Simulation summary

r²SCAN gives the (Pt_Si–S_Si) defect complex in Si (charge-state-specific ground-state geometry) (remark: the spin is unsure) a lowest eigenvalue of the elastic dipole tensor in charge state 0 (positive for lattice expansion) of -5.6 eV, an intermediate principal elastic dipole component, charge 0 (sign convention: positive = expansive) of -5.6 eV and a largest principal value of the elastic dipole tensor in charge state 0 (positive for lattice expansion) of 3.4 eV.